SnNiCoSi (#99) | LDA | wavenumber of the lowest-lying optical phonon at the Brillouin zone centre (negative if imaginary): 124.6 cm^-1
ZnCd₂Te₃ (#119) | r2SCAN | wavenumber of the lowest-lying optical phonon at the Brillouin zone centre (negative if imaginary): 35.63 cm^-1
MoVC (#156) | SevenNet-l3i5 (machine-learned potential) | wavenumber of the lowest-lying optical phonon at the Brillouin zone centre (negative if imaginary): 173.4 cm^-1
HfSSe (#156) | PBE+D3(BJ) | wavenumber of the lowest-lying optical phonon at the Brillouin zone centre (negative if imaginary): 108.5 cm^-1
NbAlC₂ (#186) | MACE-MPA-0+D3(BJ) (machine-learned potential) | wavenumber of the lowest-lying optical phonon at the Brillouin zone centre (negative if imaginary): 68.64 cm^-1
ordered Cd₀.₅Hg₀.₅Te (#156) | PBEsol | wavenumber of the lowest-lying optical phonon at the Brillouin zone centre (negative if imaginary): 21.23 cm^-1
Zn₅CdS₅Te (#156) | Stillinger-Weber (force field) | wavenumber of the lowest-lying optical phonon at the Brillouin zone centre (negative if imaginary): 36.24 cm^-1
TiSi₂O₆ (#21), -2.4% uniaxial strain along [010], other dimensions held | PBE | wavenumber of the lowest-lying optical phonon at the Brillouin zone centre (negative if imaginary): -82.29 cm^-1 | mean clamped-ion dielectric constant: 2.755